HSE06 hybrid DFT predicts that ZrSn2S6 (space group #162) has a theoretical band gap of 1.42 eV. HSE06 hybrid DFT predicts that SrAs4 (space group P41212) has a theoretical band gap of 1.61 eV. HSE06 hybrid DFT gives AuThNTe (space group #129) a theoretical band gap of 1.32 eV. HSE06 hybrid DFT gives BiCd2GaO6 (space group R3) a theoretical band gap of 1.38 eV. r2SCAN meta-GGA gives trirutile-type Li2GeF6 a theoretical band gap of 7.25 eV. DD-r2SCANH with spin-orbit coupling gives RbBr2F (space group #123) a theoretical band gap of 4.09 eV. HSE06 hybrid DFT gives Sm2O3 (space group #167) (remark: 4f levels left out) a theoretical band gap of 5.46 eV. When Sm2O3 (phase not stated) is measured, the band gap is 4.9 eV. HSE06 hybrid DFT gives zinc-blende BeSe (space group #216) a theoretical band gap of 3.47 eV. In experiments on it, the band gap is 4.3 eV (adamantine, 300 K). HSE06 hybrid DFT gives NbO2Cl (space group P21/m) a theoretical band gap of 3.95 eV. HSE06 hybrid DFT predicts that λ-LaBO3 has a theoretical band gap of 6.68 eV. HSE06 hybrid DFT gives ZnSbO2Cl (space group #99) a theoretical band gap of 3.06 eV. DFT (PBE) gives Ni2ZnGe (space group Fm-3m) a theoretical band gap of 0.00 eV.